Simulation summary

Calculations on CaMgSn₂O₆ (R3) with DFT-HSE06 (remark: doubtful: it includes the strain energy of another functional's geometry) yield an energy relative to the composition-weighted average of CaSnO₃ and MgSnO₃ in their R3̄ forms of 16.23 meV/atom.